| Crystal | Functional | Result |
|---|---|---|
| GaAsSb (Sb content 50%)/Al0.3125Ga0.6875As0.9375Sb0.0625 heterojunction, strained to InP (001) | HSE06+SOC | conduction band offset E_c(second layer) − E_c(first layer) -0.0216 eV; valence band offset E_v(first layer) − E_v(second layer) 0.323 eV; theoretical band gap of the first layer 0.741 eV; theoretical band gap of the second layer 1.04 eV |
| Al0.1875Ga0.8125N/In0.375Ga0.625N on In0.125Ga0.875N(0001) | HSE06+SOC | conduction band offset E_c(second layer) − E_c(first layer) -1.06 eV; theoretical band gap of the first layer 3.35 eV; theoretical band gap of the second layer 1.87 eV |